Computed values

r²SCAN predicts that tetragonal Co3Pu4Ce (No. 127) has a Pu-projected spin moment magnitude from a calculation with spin-orbit coupling of 4.44 μ_B and a total spin magnetization with SOC of 0.34 μB per formula unit.